{"formula": "H_O (one H on an O site) in amorphous In-Hf-Zn oxide with In:Hf:Zn = 3:1:2", "case": "defect charge +1, H lying 2.67 Å from the closest O and bound to In at 1.98 and 2.24 Å and to Hf at 2.28 Å", "xc": "r²SCAN", "remark": "a learned potential made the glass; this method's wavenumbers just missed their lab check", "highest harmonic vibrational frequency of H [1/cm]": 1140, "Bader charge of the hydrogen atom [e]": -0.55}
{"formula": "hydrogen interstitial (H_i) in amorphous In-Sn oxide with In:Sn = 1:1", "case": "charge: -1, H–Sn bond: 1.75 Å, H–In bond: 2.07 Å, nearest O to H: 2.23 Å", "xc": "r²SCAN", "remark": "a learned potential made the glass; this method's wavenumbers just missed their lab check", "highest harmonic vibrational frequency of H [1/cm]": 1763, "Bader charge of the hydrogen atom [e]": -0.40}
{"formula": "hydrogen interstitial (H_i) in amorphous In-Ti oxide with In:Ti = 5:1", "case": "q = -1, d(H–In) = 1.71 Å, 2.33 Å, d_min(H···O) = 2.47 Å", "xc": "r²SCAN", "remark": "a learned potential made the glass; this method's wavenumbers just missed their lab check", "highest harmonic vibrational frequency of H [1/cm]": 1799, "Bader charge of the hydrogen atom [e]": -0.33}
{"formula": "interstitial H in amorphous In-W-Zn oxide (In:W:Zn = 3:1:2)", "case": "charge -1, with H bonded to In at 1.76 Å, Zn at 1.80 Å, and 2.38 Å from the nearest O", "xc": "r²SCAN", "remark": "a learned potential made the glass; this method's wavenumbers just missed their lab check", "highest harmonic vibrational frequency of H [1/cm]": 1737, "Bader charge of the hydrogen atom [e]": -0.39}
{"formula": "an O vacancy holding one H in amorphous In-W oxide (In:W = 5:1)", "case": "charge -1, with H bonded to W at 1.89 Å, In at 2.14 Å, In at 2.38 Å, and 2.32 Å from the nearest O", "xc": "r²SCAN", "remark": "a learned potential made the glass; this method's wavenumbers just missed their lab check", "highest harmonic vibrational frequency of H [1/cm]": 1404, "Bader charge of the hydrogen atom [e]": -0.50}
{"formula": "hydrogen interstitial (H_i) in amorphous In-Ge oxide with In:Ge = 5:1", "case": "-1 charge state, H–In bond length 1.77 Å, shortest H···O distance 2.40 Å", "xc": "r²SCAN", "remark": "a learned potential made the glass; this method's wavenumbers just missed their lab check", "highest harmonic vibrational frequency of H [1/cm]": 1637, "Bader charge of the hydrogen atom [e]": -0.42}
{"formula": "an O vacancy holding one H in amorphous In-Si oxide (In:Si = 5:1)", "case": "charge +1, with H bonded to In at 1.83 Å, In at 1.94 Å, and 2.67 Å from the nearest O", "xc": "r²SCAN", "remark": "a learned potential made the glass; this method's wavenumbers just missed their lab check", "highest harmonic vibrational frequency of H [1/cm]": 1487, "Bader charge of the hydrogen atom [e]": -0.38}
{"formula": "interstitial H in amorphous In-Si-Zn-O with an In:Si:Zn atomic ratio of 3:1:2", "case": "charge: -1, H–In bond: 1.84 Å, H–Zn bond: 1.86 Å, nearest O to H: 2.44 Å", "xc": "r²SCAN", "remark": "a learned potential made the glass; this method's wavenumbers just missed their lab check", "highest harmonic vibrational frequency of H [1/cm]": 1551, "Bader charge of the hydrogen atom [e]": -0.48}